Be2Hf in P6/mmm, neutral nitrogen interstitial, 36-atom cell, Hf-rich; GAM (remark: doubtful: it includes the strain energy of another functional's geometry); defect formation enthalpy ΔH_f -0.25 eV
SrMnTeO6 in P312, neutral O interstitial, 27-atom cell; hybrid DFT (HSE06); maximum host-atom displacement 0.224 angstrom
Ca2Nb4Ir3Pt in Amm2; DFT (r2SCAN); bulk modulus B 150 GPa
GaO6Sr2Ti in Fm-3m, neutral missing strontium atom, 30-atom cell; hybrid DFT (HSE06); density of states N(E) averaged over approximately E_F ± 0.4 eV 0.505 states/eV per atom
As2BaLi2 (100) surface in I4/mmm, 9.0 Å film; DFT-PBEsol; ionisation energy 2.81 eV
Ga2Ir4MgSc in P4/mmm, neutral iridium antisite on the gallium site (site 1 of 2), 32-atom cell; HISS; density of states N(E) averaged over approximately E_F ± 0.4 eV 0.177 states/eV per atom
AuGa4La2Rh3 in P-4m2; SG4; density of states N(E) averaged over approximately E_F ± 0.4 eV 0.748 states/eV per atom
AsSc2Te in P6_3/mmc; PET-MAD-S 1.6 (machine-learned potential); enthalpy of formation -1.55 eV/atom
LaMn4Si4Y in P4/mmm, vanadium at the manganese position, 1 in 12; DFT (r2SCAN) (remark: doubtful: the cells may be in different spin or electronic states, so their differences needn't come from the stated change); cell parameter a 4.096 angstrom; unit cell dimension c 10.66 angstrom; avg. dopant–NN distance (4 neighbors) 2.532 angstrom; ΔV/V (per-atom volumes) 7.567 %
KAgCl3 in C2/c, neutral Cl vacancy (2-fold site), 30-atom cell; r2SCAN+D3(BJ)-ATM (remark: doubtful); cell spin magnetic moment 1 μB
CoHfO6Sr2 in I4/mmm, nitrogen at the oxygen position, 1 in 18; DFT (r2SCAN); density of states N(E) averaged over approximately E_F ± 0.4 eV 0.130 states/eV per atom; spin polarisation near the Fermi level -82.69 %; cell spin magnetic moment 4 μB; maximum local spin moment 0.813 μB
Cu2ZnAl2 in Pmmn, (100) surface, 8.1 Å film; HISS; workfunction 4.60 eV
BiBrClO8Sb4Y in I4mm; TPSS; calculated electronic band gap 0.70 eV
FeGa4 in Im-3m, neutral missing iron atom, 25-atom cell; PBEsol+DMFT; largest persistent d-electron local moment in the paramagnet 0.618 μB; highest instantaneous on-site magnetic moment of the d electrons 1.784 μB
PuRh3 (111) surface in Pm-3m, 11.4 Å film; hybrid DFT (HSE06) (remark: doubtful: it includes the strain energy of another functional's geometry); surface energy per unit area 1.27 J/m^2
Au2Sb (11-20) surface in P6_3/mmc, 10.4 Å film; r2SCAN+SOC (remark: doubtful: it includes the strain energy of another functional's geometry); surface energy per unit area 0.79 J/m^2
tantalum heminitride in P-31m, molybdenum at the tantalum position, 1 in 18; DFT-PBEsol; density of states N(E) averaged over approximately E_F ± 0.4 eV 0.406 states/eV per atom
CdKO2Rb (100) surface in I4mm, 8.0 Å film; hybrid DFT (HSE06); electron affinity χ 1.21 eV
Ti3FeN in Cmcm; PBEsol+DMFT; largest persistent d-electron local moment in the paramagnet 0.166 μB; highest instantaneous on-site magnetic moment of the d electrons 1.765 μB; mass enhancement m*/m 1.237
Zr9Mo4O3 in P63/mmc, S substituting for O, 1 in 6; hybrid DFT (HSE06); density of states N(E) averaged over approximately E_F ± 0.4 eV 0.471 states/eV per atom
HgNa4P2 (11-20) surface in R-3m, 9.9 Å film; HSE06@PBE; ionisation energy 3.95 eV
GaLa3MnSe7 in P6_3; SOGGA (remark: not the ground state); maximum local spin moment 4.210 μB
AgAu4Cu2 in Pbam, neutral gold antisite on the silver site, 28-atom cell, from the pure elements; DFT (r2SCAN); defect formation enthalpy ΔH_f -0.01 eV
FLaO3Se (010) surface in P2_1/m, 7.4 Å film; HSE12s (remark: doubtful: the cells may differ in a second way, such as a distortion that only some of them made, so their differences needn't come from the stated change); ionisation energy 7.54 eV